Q: What does HSE06 (relaxed in HSE06) give for an O vacancy in amorphous InGaZnO4 of low density (5.24 g/cm³) (29 sampled sites that can trap electrons, Fermi level at the conduction band minimum) (remark: a learned potential made the glass; not checked against measurements)?
A: The fraction of sites with stable charge state +2 is 34 %.